DFT (r2SCAN) gives substitutional Zr solute on the Mo site at a coherent (112) twin boundary in Mo (Im-3m, no. 229) (remark: not checked against measurements) a ΔE_seg (site adjacent to the fault plane, nearest position, negative = segregation favored) of -0.068 eV.
PW6B95-D3(BJ)//ωB97X-D3(BJ) predicts that the product complex of the gas-phase protolysis NiCp2 + HI → NiCpI + CpH (triplet) (remark: not checked against measurements) has a H − H(separated reactants) at 298 K of -38.8 kJ mol⁻¹.